Simulation summary

## Na₂Ti₃Cl₈ [C2/m, monoclinic]
HSE results
computed E_g: 2.60 eV

## SrAuGa₂Sn [Imm2, orthorhombic]
r²SCAN results
zz component of the Sr electric-field-gradient tensor in its principal axis system: 3.17 ×10²¹ V/m²
EFG asymmetry parameter η at the Sr site: 0.29
abs(C_Q) for Sr: 23.4 MHz
maximum strontium nuclear quadrupole resonance (NQR) frequency: 3.87 MHz
zz component of the Sn electric-field-gradient tensor in its principal axis system: -11.0 ×10²¹ V/m²
EFG asymmetry parameter η at the Sn site: 0.21

## LaIn2AlSe6 [C2/c]
r2SCAN+rVV10 results
electron occupation of the 3p subshell per aluminum atom: 1.7
electron occupation of the 4p subshell per selenium atom: 4.6
normalized first moment of the occupied Se 4p projected density of states about the VBM: -2.13 eV

## LaMgCrSnO₆ [Pc, monoclinic]
r2SCAN+U results
saturation magnetisation μ_0M_s: 0.30 T